Calculated properties

Crystal; Symmetry; System; Method; Ionization energy [eV]; experiment
Ba₃Sc₂O₆ (101) surface; I4/mmm; film thickness 8.1 Å; DFT (PBEsol); 4.29; -
4H-silicon carbide (10-10) surface; -; 5.3-Å-thick slab passivated with hydrogen; DFT-LDA; 5.07; -
Na₃Bi (sodium bismuthide); -; (10-10)-cut slab, ~9 Å thick, outermost Na replaced by Li; PBEsol+D3(BJ); 3.42; -
In₄As₃Sb (11-20) surface; P3m1; film thickness 11.1 Å; PBE+D3(BJ); 4.71; -
PbO (lead(II) oxide); P4/nmm; atomically thin sheet, 1L; rVV10; 4.75; -
Sb2Se2Te; R-3m; sheet, 3 layers; revPBE+D3(BJ); 4.80; -
wurtzite AlSb; P63mc; (10-10) surface, 15.1 Å film; PBE+D2; 4.81; AlSb (phase not stated): ionisation energy 5.22 eV (photothreshold)
Hg5S2Se2Te; Imm2; (100) surface, 6.5 Å film; DFT (PBE); 5.06; -